At the DD-PBE0 on HSE06 geometries level, the nitrogen–zirconium complex (N_O–Zr_Al) in sapphire (aluminium oxide) (charge -1, spin 1/2, about C1 symmetry, nucleus: Al with 6 O at 1.84 to 2.00 Å, 3.47 Å from the atom with the most spin) (remark: the isotropic part lacks core polarization) shows an a_iso(²⁷Al) of 24.3 MHz and an axial part b of the aluminum-27 hyperfine interaction (A∥ = A_iso + 2b) of 1.36 MHz.
At the DFT-HSE06 level, a hafnium-on-aluminum substitution (Hf_Al) in 2H-aluminium nitride (charge 0, spin 1/2, about Cs symmetry, nucleus: Al with 4 N at 1.87 to 1.90 Å, 5.27 Å from the atom with the most spin) (remark: the isotropic part lacks core polarization) shows an a_iso(²⁷Al) of 17.3 MHz and an axial part b of the aluminum-27 hyperfine interaction (A∥ = A_iso + 2b) of 0.93 MHz.